Computed values

r2SCAN+rVV10 predicts that Ba3BiBr2 in Immm, orthorhombic has a volume of 39.6 Å^3/atom.
r2SCAN predicts that CdGaBO4 in I-4, tetragonal has a modulus of rigidity (G) of 51 GPa and a tensile modulus of 137 GPa.
r2SCAN predicts that ordered ZnTe0.25S0.75 in R3m, rhombohedral has a theoretical Eg of 0.72 eV.
r2SCAN+rVV10 gives Ca2VN3 in C2/c, monoclinic a theoretical density of 3.47 g/cm³, an E_hull (compound itself excluded from the hull) of -143 meV per atom and an atomization energy per atom of 5.42 eV/atom.